Computed values

With r2SCAN, we obtain for ThSbS (space group P4/nmm) a bulk modulus of 89 GPa.
With PET-OMat-S (machine-learned potential), we obtain for Cd2AsBr (space group P3m1) a bulk modulus of 21 GPa.
Calculations on CaLaNi2O6 (space group Fm-3m) with MACE-MPA-0 (machine-learned potential) yield a bulk modulus of 133 GPa.
When Si (Fd-3m) is measured, the bulk modulus is 99 GPa (experimental reference value). With PBEsol, we obtain for elemental silicon-I a bulk modulus of 94 GPa.